We ran GW (G0W0@HSE06) on CdSe (space group I-43m) and found that its computed lowest direct band-gap energy E_dir is 2.411 eV and its median of the optical transition energies is 6.272 eV. Experimentally, CdSe (α, P63mc) has a band gap of 1.74 eV (298 K). When IrTi4Zr (space group C2/m) (+1.5% biaxial strain in the (001) plane) is calculated with PBEsol, the D(E) averaged from about 0.2 eV below to about 0.2 eV above EF is 1.215 states/eV per atom, the E(ε) − E(0) is 4.638 meV/atom and the half-trace of the in-plane stress tensor (compression negative) is 3.349 GPa. We ran r2SCAN+rVV10 on CoPt3Ni4 (space group C2/m) and found that its magnetic moment per atom is 0.76 μB per atom. We ran EAM (force field) on Pd4Co5 (space group I4/mmm) and found that its single-crystal elastic constant C44 is 91.12 GPa, its Poisson's ratio (Hill) is 0.353, its speed of sound (longitudinal, polycrystalline) is 5.141 km s⁻¹, its polycrystalline transverse sound velocity is 2.451 km s⁻¹ and its θD^el is 349.4 K. We ran N12 on NiIr2 (space group P-3m1) (+1.5% biaxial strain in the (11-20) plane) and found that its average volume per atom is 13.3 Å³ per atom. We ran v2-sregTM on B4N3P (space group Amm2) and found that its electron band mass is 0.34 m_e. We ran r2SCAN-L on L12 Pt3Sn (space group Pm-3m) (+2% uniaxial strain along [111], other dimensions held) and found that its computed E_gap is 0.00 eV. We ran PBEsol on Co3RuGeSi3 (space group R3) (-3% biaxial strain in the (0001) plane, other dimensions held) and found that its magnetic moment per atom is 0.10 μB per atom. We ran PBEsol on RhYH6 (space group R-3m) and found that its single-crystal elastic constant C33 is 130.0 GPa, its single-crystal elastic constant C44 is 42.86 GPa, its Poisson's ratio (Hill) is 0.248, its speed of sound (longitudinal, polycrystalline) is 5.396 km s⁻¹, its polycrystalline transverse sound velocity is 3.124 km s⁻¹ and its θD^el is 519.2 K. When ZnAu2Nb (space group Fm-3m) is calculated with r2SCAN, the average volume per atom is 16.9 Å³ per atom. We ran r2SCAN on Co8MoNb2Ta (space group P3m1) and found that its D(E) averaged from about 0.4 eV below to about 0.4 eV above EF is 1.119 states/eV per atom, its spin polarisation near the Fermi level is -26.00 %, its Voigt–Reuss–Hill shear modulus is 68.23 GPa, its Young's modulus E in the Hill approximation is 184.9 GPa, its single-crystal elastic constant C11 is 317.5 GPa and its single-crystal elastic constant C12 is 180.6 GPa. When MgZnGa (space group I4mm) is calculated with WC, the D(E) averaged from about 0.2 eV below to about 0.2 eV above EF is 0.359 states/eV per atom, the single-crystal elastic constant C11 is 51.19 GPa, the single-crystal elastic constant C12 is 69.79 GPa, the single-crystal elastic constant C13 is 53.18 GPa, the single-crystal elastic constant C33 is 67.82 GPa and the single-crystal elastic constant C44 is 15.89 GPa. When Zn3BeSe4 (space group P-43m) (+3% uniaxial strain along [001], other dimensions held) is calculated with HSE06, the nearest-neighbor distance averaged over all atoms is 2.365 Å, the minimum first-shell distance around Se is 2.294 Å and the longest Se–neighbour distance in the first coordination sphere is 2.484 Å. We ran PET-MAD-S 1.6 (machine-learned potential) on GaAlIn3PAs4 (space group C2) (-1.5% biaxial strain in the (100) plane) and found that its E(ε) − E(0) is 3.070 meV/atom and its half-trace of the in-plane stress tensor (compression negative) is -1.325 GPa. We ran r2SCAN on AgAlSiTe4 (space group I-4) (+0.8% uniaxial strain along [001]) and found that its average volume per atom is 31.2 Å³ per atom. When Al2Ga4InN7 (space group R3m) is calculated with r2SCAN, the computed E_gap is 1.36 eV. We ran r2SCAN+D3(BJ) on C6H2F4O2 (space group P2_1/c) (at 1 GPa) (remark: doubtful) and found that its harmonic mean of the directional hole effective masses is 7.068 m_e. When NaAlSiS4 (space group I-4) is calculated with r2SCAN (remark: doubtful), the harmonic mean of the directional hole effective masses is 1.728 m_e. When CS2 (space group P4_2/mnm) is calculated with evGW0@r2SCAN, the computed E_gap is 5.80 eV. We ran WC on ZnNiMn2C (space group P4/mmm) (spins up-up-down) and found that its computed E_gap is 0.00 eV. We ran SevenNet-l3i5+D3(BJ) (machine-learned potential) on C16H22Br6F2Sb2Sn (space group P-1) and found that its formation energy is -0.23 eV per atom. We ran TM on VBa2O3H (space group Immm) (at 6 GPa) and found that its maximum local spin moment is 1.584 Bohr magnetons. When Zn5Ba6O15 (space group R32) is calculated with r2SCAN, the formation energy is -1.78 eV per atom. We ran r2SCAN on MgIrSrBa (space group R3m) and found that its D(E) averaged from about 0.2 eV below to about 0.2 eV above EF is 0.750 states/eV per atom. When Sr2HfTiO6 (space group P4/mmm) is calculated with HSE06, the a is 4.020 Å, the unit cell dimension c is 7.968 Å, the mass density is 6.418 g/cm3, the nearest-neighbor distance averaged over all atoms is 2.130 Å, the minimum first-shell distance around Sr is 2.763 Å and the longest Sr–neighbour distance in the first coordination sphere is 2.898 Å. We ran vdW-DF3-opt2 on SO2 (space group I4_1/amd) and found that its structural energy difference relative to the Aea2 form is 1004 meV/atom. We ran CHGNet 0.3.0 (machine-learned potential) on GeSi5 (space group P-3m1) (-2% uniaxial strain along [0001]) and found that its frequency of the lowest Γ-point optical mode (negative values denote imaginary frequencies) is 39.14 cm^-1. We ran HSE06 on PtIr (space group R-3m) and found that its computed E_gap is 0.00 eV. When Cd5Be3S7Te (space group Cm) is calculated with r2SCAN, the electron band mass is 0.22 m_e. We ran vdW-DF3-opt1 on Ga3B5N5P3 (space group P3m1) (on the lattice of Al3B5N5P3) and found that its computed E_gap is 0.00 eV. When ZrSi3S8 (space group P-3m1) is calculated with r2SCAN+D3(BJ), the a is 6.781 Å, the unit cell dimension c is 5.831 Å, the mass density is 3.089 g/cm3 and the nearest-neighbor distance averaged over all atoms is 2.353 Å. We ran MACE-MPA-0 (machine-learned potential) on Ni4Ta3 (space group I4/mmm) and found that its frequency of the lowest Γ-point optical mode (negative values denote imaginary frequencies) is 71.70 cm^-1.